| compound | symmetry | method | volume per atom [Å³/atom] |
|---|---|---|---|
| MgCuP | F-43m | OFR2 | 16.0 |